Crystal & Space group & System & Functional & Remark & top zone-centre optical mode [cm^-1] \\
\hline
YInN2 & Cmmm & - & DFT (PBEsol) & without LO-TO splitting & 541 \\
IrNi3Si4 & R3 & - & MACE-MPA-0 (machine-learned potential) & without LO-TO splitting & 347 \\
Pb2TiSnO6 & Amm2 & - & DFT (PBEsol) & without LO-TO splitting & 770 \\
K2O6BrCl & Cm & - & SevenNet-l3i5 (machine-learned potential) & without LO-TO splitting & 882 \\
PbSnO2 & P4mm & - & rVV10 & without LO-TO splitting & 413 \\
AlBNSb & P-6m2 & - & PET-MAD-S 1.6+D3(BJ) (machine-learned potential) & without LO-TO splitting & 947 \\
KLiTe & P4/nmm & +2% biaxial strain in the (001) plane & SevenNet-l3i5 (machine-learned potential) & without LO-TO splitting & 277 \\
ZrSnS4 & P-3m1 & - & r2SCAN+D3(BJ) & without LO-TO splitting & 360 \\